First-principles data

bare β-Si3N4(0001), Si atom (in SiH2; bonded to 2 H, and to N and Si of the surface) of reacted Si2H6 (split into SiH2 (on N and Si), H (on Si) and SiH3 (on N and Si)), coverage 0.67 per nm² by PBEsol ΔSCF on r2SCAN+rVV10 geometries (remark: its lab check passed, but had no case like this; the surface is metastable, as it has a lower form; other products may be lower) => binding energy E$_{b}$ of the silicon 2p3/2 level with respect to the vacuum level of the surface without adsorbates (calibrated to one measured line) 106.24 eV, Si 2p3/2 BE shift from the substrate signal -0.48 eV